Calculated properties

Q: What does LAK on r2SCAN geometries give for cubic SrTiO3 (Pm-3m) with La on 6.25% of the Sr sites (1.0×10²¹ cm⁻³) (periodic array of neutral dopants, at the undoped r2SCAN lattice, no spin-orbit coupling) (remark: not checked against measurements; forms that distort the whole host were lower)?
A: The E<sub>F</sub> − E<sub>C</sub> (rigid-band approximation, undoped host at the same electron concentration) is 0.147 eV and the DOS at the Fermi level in the rigid-band approximation (undoped host, same electron density) is 1.3e+22 per eV per cm³.

Q: What does r2SCAN ΔSCF on r2SCAN+rVV10 geometries give for a surface Ge atom (bonded to 3 Ge, and to Cl of the adsorbate; 1.7 Å below the adsorbate-free surface's top heavy atom) beside reacted HfCl4 (split into Cl3HHfO (with OH from the slab, on O) and Cl (on Ge)) on germanium (100) surface (2×1) whose dimers each carry one hydrogen atom and one OH group, with all the groups on the same side of the row (at a coverage of 0.78/nm²) (remark: its lab check passed, but had no case like this; a 3p hole stands in for the 3d one; other products may be lower)?
A: The Ge 3d5/2 core-level binding energy (CLBE, from the surface's pre-adsorption vacuum level, aligned to one measured peak) is 34.49 eV, the XPS chemical shift of Ge 3d5/2 from the substrate component is 0.65 eV, the Ge 3d5/2 XPS shift due to initial-state effects, measured from the substrate's own peak is 0.46 eV and the core-hole screening contribution to the Ge 3d5/2 BE shift relative to the substrate signal is 0.19 eV.

Q: What does RPBE ΔSCF on r2SCAN+rVV10 geometries give for a C atom (bonded to 3 H and Si; one of 3 alike) of intact adsorbed trimethyl(pyrrolidino)silane on bare W(110) (coverage 0.88 per nm²) (remark: its lab check passed, but had no case like this)?
A: The binding energy of the C 1s photoemission line (zero at the Fermi level, calibrated using one measured line) is 284.26 eV.

Q: What does PBEsol on HSE06 geometries give for Ca on Al's site next to Sc on Al's site in wurtzite AlN [P63mc] (charge +1, spin 1, about Cs symmetry, nucleus: N with 3 Al at 1.90 to 1.94 Å and 1 Ca at 2.22 Å, with the most spin, mean of 2 alike)?
A: The isotropic hyperfine parameter A<sub>iso</sub> of ¹⁴N is 7.47 MHz, the ¹⁴N dipolar HFCC A<sub>dip</sub> (A∥ = A<sub>iso</sub> + 2A_dip) is 12.6 MHz, the ¹⁴N NQCC is 3.29 MHz and the net unpaired spin inside the atomic Voronoi polyhedron is 0.540 electrons.

Task: estimate the r2SCAN on r2SCAN+rVV10 geometries result for a surface O atom (bonded to Hf, and to Al of the adsorbate; 0.1 Å above the adsorbate-free surface's top heavy atom) beside the adsorbed product of the step O-H* + O-AlMe(OiPr)* → (O)2Al(OiPr)* + CH4 (earlier: AlMe2(OiPr) monomer binds at O-H and loses Me as CH4) on hydroxylated monoclinic HfO2(-111), with 2.3 terminal OH and 2.3 bridging OH per nm² (coverage 0.76 per nm²) (remark: the product may have lower forms).
Answer: Bader charge on O in the ground state -1.44 e and QTAIM charge of O in the presence of the core hole, including the hole's charge -0.82 e

Task: estimate the r2SCAN ΔSCF result for an O atom (neighbours In at 2.13 Å (which has 5 O), In at 2.16 Å (5 O), In at 2.29 Å (6 O), In at 2.49 Å (6 O); 3.67 Å from the defect) at an O vacancy holding one H (charge +1; as H on metal; the missing O was bonded to 3 In; nearest metals In at 2.1 Å, In at 2.2 Å, In at 2.9 Å, In at 3.7 Å and In at 3.7 Å) in amorphous In-Ga-Zn-O (In:Ga:Zn = 4:1:1) (remark: not checked against measurements; a learned potential made the glass; without the cell's charged background, about 0.2 eV higher per unit of positive charge).
Answer: oxygen 1s core-level binding energy minus its mean value in the film without defects 0.06 eV

Q: What does ωB97X-D3(BJ) give for gaseous Al(OH)(Me-amd)2⁺ (doublet, cation of: bis(N,N'-dimethylacetamidinato)(hydroxo)aluminium)?
A: The max. bond angle N-Al-O is 133 deg.

Task: estimate the DD-PBE0 on HSE06 geometries result for hydrogen at an interstitial site neighboring a zirconium dopant on an aluminum site (H<sub>i</sub>–Zr<sub>Al</sub>) in alpha-Al<sub>2</sub>O<sub>3</sub> [R-3c] (charge -1, spin 1/2, about C1 symmetry, nucleus: O with 3 Al at 1.82 to 1.92 Å and 1 Zr at 2.07 Å, 2.07 Å from the atom with the most spin).
Answer: Fermi contact hyperfine coupling a<sub>iso</sub> of ¹⁷O 0.36 MHz, anisotropic ¹⁷O hyperfine coupling constant b (A∥ = a + 2b) -4.66 MHz, ¹⁷O quadrupole coupling constant 2.73 MHz and net unpaired spin inside the atomic Voronoi polyhedron 0.044 electrons

Q: What does HSE06 hybrid DFT give for a zirconium dopant on an yttrium site neighboring a calcium dopant on an yttrium site (Zr<sub>Y</sub>–Ca<sub>Y</sub>) in C-type Y<sub>2</sub>O<sub>3</sub> (charge -1, spin 1/2, on the Y site with 6 O at a mean 2.28 Å and the Y site with 6 O at a mean 2.28 Å, about C1 symmetry, nucleus: Ca with 6 O at 2.35 to 2.44 Å, part of the defect, 3.57 Å from the atom with the most spin)?
A: The ⁴³Ca nuclear quadrupole coupling constant is -4.17 MHz, the EFG asymmetry (V<sub>xx</sub> − V<sub>yy</sub>)/V<sub>zz</sub> is 0.11 and the net unpaired spin inside the atomic Voronoi polyhedron is 0.001 electrons.

Q: What does r2SCAN on HSE06 geometries give for lithium at an interstitial site neighboring a magnesium dopant on a silicon site (Li<sub>i</sub>–Mg<sub>Si</sub>) in low quartz (SiO<sub>2</sub>) (charge 0, spin 1/2, about C1 symmetry, nucleus: Mg with 4 O at 1.83 to 1.99 Å and 1 Li at 2.60 Å, part of the defect, 1.99 Å from the atom with the most spin) (remark: the isotropic part lacks core polarization)?
A: The ²⁵Mg isotropic hyperfine coupling constant is 2.88 MHz and the anisotropic ²⁵Mg hyperfine coupling constant b (A∥ = a + 2b) is -0.21 MHz.

Task: estimate the r2SCAN-D4/SMD//B3LYP-D4 with no outer waters and a literature proton hydration energy result for the deprotonation of [B(C<sub>3</sub>H<sub>3</sub>O<sub>4</sub>)(OH)<sub>2</sub>(H<sub>2</sub>O)] in water to give [B(C<sub>3</sub>H<sub>2</sub>O<sub>4</sub>)(OH)<sub>2</sub>]⁻, H<sub>2</sub>O and H⁺ (ligand, in any protonation state: malonate) (remark: the same calculation in ωB97M-V/SMD missed its lab check; the method's mean absolute error on like measurements is 4.0 log units).
Answer: negative base-10 logarithm of the acid dissociation constant at 25 °C -5.4

Q: What does r2SCAN+rVV10 give for wz-ZnS with a cation-site Ca concentration of 25% (unstressed, disorder represented by a single Zn<sub>36</sub>Ca<sub>12</sub>S<sub>48</sub> quasirandom cell) (remark: not checked against measurements)?
A: The kt2 (electromechanical coupling) is 6.5 %.

Task: estimate the DD-r2SCAN result for a scandium dopant on a zirconium site neighboring a nitrogen dopant on an oxygen site (Sc<sub>Zr</sub>–N<sub>O</sub>) in m-ZrO<sub>2</sub> (global-minimum configuration found for each charge state) (remark: the pair may not be bound; not checked against measurements).
Answer: lowest principal value of the elastic dipole tensor for q = -2, E<sub>F</sub> = E<sub>VBM</sub> (positive = expansive) 0.8 eV, median eigenvalue of P<sub>ij</sub> for q = -2 and E<sub>F</sub> = E<sub>v</sub> (positive = lattice expansion) 2.0 eV and highest principal component of the elastic dipole tensor, P<sub>max</sub> (charge state -2, Fermi level at the valence band maximum, positive for expansion of the host) 10.9 eV

Task: estimate the rev-vdW-DF2 result for MoF<sub>6</sub> adsorbed on O-precovered Mo(321) with 10.8 O atoms per nm² (cell cross-section 1.11 nm^2) (remark: the layer rearranges into a higher form than its reference, and a lower one may exist; it may split as it lands).
Answer: net charge of the adsorbed species by Bader analysis -1.37 e, adsorption-induced work function change 0.97 eV and ω<sub>max</sub> of the adsorbate (harmonic) 681 1/cm

Q: What does rev-vdW-DF2 give for an ordered monolayer of the carboxylic acid C19H38O2 (R-COOH → RCOO* + H*, R = octadecyl, H* on a surface anion) on bare (110)-oriented RuO<sub>2</sub> surface (areal density 5.1 nm⁻², 2-molecule supercell) (remark: not checked against measurements; r2SCAN+rVV10's magnetism here may be an artefact; not every molecule is bonded to the surface; protons moved, so the layer isn't quite the equation's product; without spin, though the layer may be magnetic)?
A: The average reaction energy per adsorbate (uncoated surface and gas as reference, negative = favourable) is -3.12 eV and the monolayer formation energy per unit area from the uncoated surface and the gas (negative if favourable) is -15.9 eV/nm².

Task: estimate the HSE06 on r2SCAN geometries result for an In atom (bonded to 6 O; 3.87 Å from the defect) at an O vacancy (charge +2; the missing O was bonded to 3 Ga; nearest metals Ga at 1.4 Å, Ga at 2.2 Å, Ga at 2.4 Å, Ga at 3.4 Å and Ga at 3.5 Å) in amorphous indium-gallium oxide (1:5 In:Ga) (remark: such values missed their lab check, which had only other elements; a learned potential made the glass; the structure isn't a minimum in HSE06; includes a lasting rearrangement of the glass).
Answer: indium-115 quadrupolar coupling C_Q 195 MHz

Q: What does optB88-vdW on rev-vdW-DF2 geometries give for an ordered monolayer of the alkyne C20H38 (R-C≡CH → RCC* + ½ H2, R = octadecyl) on bare Pt(111) (3.75 molecules per nm², 1 per cell) (remark: not checked against measurements; noisy by about 0.05 eV)?
A: The bare-surface work function Φ<sub>0</sub> is 6.00 eV.

Q: What does r2SCAN meta-GGA give for a sulfur dopant on an oxygen site (S<sub>O</sub>) in ordered Hf<sub>0.5</sub>Zr<sub>0.5</sub>O<sub>2</sub> [Pc] (O site, 2 Hf + 1 Zr neighbours at a mean 2.11 Å, net moment 1 μB at charge +3 and 0 μB at charge +2, metastable form at charge +2) (remark: one charge is never the lowest (negative U); such values missed their lab check)?
A: The energy of the effective phonon mode at charge +3, 1D configuration coordinate for the +3/+2 transition is 29 meV, the ΔE<sub>rel</sub> at q = +2, initial geometry q = +3 is 1.47 eV, the electron–phonon coupling strength (Huang–Rhys factor) in charge state +2, from the geometry of charge state +3 is 41, the energy of the effective phonon mode at charge +2, 1D configuration coordinate for the +3/+2 transition is 32 meV and the 0 K emission peak width (FWHM) for capture of a CBM electron by the +3 charge state is 0.62 eV.

Task: estimate the HSE06 on r2SCAN geometries result for an In atom (bonded to 6 O; 3.78 Å from the defect) at interstitial H (charge -1; as a hydroxyl; nearest metals In at 2.7 Å, In at 2.8 Å, In at 2.8 Å, In at 3.0 Å and In at 3.0 Å) in amorphous In-Ga-Zn-O (In:Ga:Zn = 10:1:1) (remark: such values missed their lab check, which had only other elements; a learned potential made the glass; metals trap two of the electrons, and in HSE06 such forms are almost never as stable as charge +1; includes a lasting rearrangement of the glass).
Answer: indium-115 quadrupolar coupling C_Q 375 MHz

Task: estimate the binary-encounter-Bethe (BEB) theory on Hartree-Fock orbitals with an ωB97M-V threshold result for gaseous BCl(NMe3) (name: chloro(trimethylamine)boron) (remark: this method missed its lab check).
Answer: maximum total EI cross section 15.9 Å²

Q: What does DFT (PBEsol) give for Re_5/C54-TiSi<sub>2</sub>(001) (bare) (before reaction with the surface) (remark: the same calculation in r2SCAN+rVV10 missed its lab check; rests on an intact structure that is metastable against reacting with the surface; the thin slab distorts; the surface is metastable, as it has a lower form)?
A: The energy of the heaped or upright form relative to the flat-lying form is -0.91 eV.

Q: What does LAK on r2SCAN geometries give for MgZnO<sub>2</sub> (Pmc21) with Mo replacing 6.25% of the Zn atoms, i.e. 1.3×10²¹ Mo atoms per cm³ (ordered alloy, periodic array of neutral dopants, at the undoped r2SCAN lattice, site symmetry 1, no spin-orbit coupling) (remark: not checked against measurements; another form is close in energy, and other methods may prefer it; its carriers are neither clearly free nor bound)?
A: The mean energy of the minority-spin Mo d level in the conduction band above the valence band edge is 5.43 eV, the onset of the minority-spin Mo d-derived conduction-band states above the VBM is 4.99 eV, the maximum energy of the minority-spin Mo d level within the conduction band above the VBM is 6.14 eV, the filling of the minority-spin CB level with Mo d character is 0.0 % and the share on Mo of the minority-spin Mo d level in the conduction band is 65 %.

Task: estimate the r2SCAN meta-GGA result for a Ge•(Si₂Ge) dangling bond near the relaxed Si<sub>0.25</sub>Ge<sub>0.75</sub>(001)/SiO<sub>2</sub> boundary (0.9 Å into the Si0.25Ge0.75 from interface 1, total charge 0, reaction: Ge-H → bare Ge + H on a nearby anion) (remark: one path at one site in one model; only H's modes are counted; the same calculation in HSE06 missed its lab check).
Answer: zero-point vibrational energy (ZPVE) correction to the forward barrier height, with H -0.073 eV, ZPE(TS) − ZPE(initial state), D isotope -0.051 eV, zero-point shift of the backward barrier, protium -0.154 eV, ZPE(transition state) − ZPE(final state) for deuterium -0.109 eV, ZPE correction to ΔE<sub>rxn</sub> with ordinary hydrogen (protium) 0.082 eV and reaction ZPE change, products minus reactants, with D 0.058 eV

Task: estimate the r2SCAN+rVV10 result for a silicon dopant on a sulfur site (Si<sub>S</sub>) in 1T-HfS<sub>2</sub> [P-3m1] (remark: this charge state isn't settled).
Answer: Bader charge of the Si atom in charge state +4 1.46 e, Bader charge of the Si atom in charge state +3 1.29 e, Bader charge of the Si atom in charge state 0 -0.60 e, Bader charge of the Si atom in charge state -1 -0.83 e and Bader charge of the Si atom in charge state -2 -1.05 e